r²SCAN predicts that SrLa<sub>2</sub>Pd<sub>4</sub>As<sub>4</sub> (space group Pmmm) has a mean Bader effective charge Q<sub>B</sub> of Sr of 1.42 e, a mean Bader effective charge Q<sub>B</sub> of La of 1.64 e, a mean Bader effective charge Q<sub>B</sub> of Pd of -0.50 e and a mean Bader effective charge Q<sub>B</sub> of As of -0.67 e. r2SCAN+rVV10 gives SmGaSb<sub>2</sub> (space group C222<sub>1</sub>) an optical dielectric constant (real part, 633 nm) of 6.6 and an imaginary dielectric function ε<sub>2</sub>(633 nm) of 17. r2SCAN+U predicts that FeSbO<sub>2</sub>F<sub>2</sub> (space group C2/c) has an EFG tensor eigenvalue V<sub>zz</sub> for O of -7.78 ×10²¹ V/m², an EFG asymmetry (O) of 0.70, an O quadrupolar coupling magnitude of 4.82 MHz, a highest nuclear quadrupole resonance frequency of oxygen of 1.34 MHz, an EFG tensor eigenvalue V<sub>zz</sub> for F of 9.33 ×10²¹ V/m² and an EFG asymmetry (F) of 0.16. r2SCAN + SOC predicts that Sc<sub>12</sub>Fe<sub>6</sub>Sn (space group Im-3) has a spin part of the magnetisation of 0.24 T.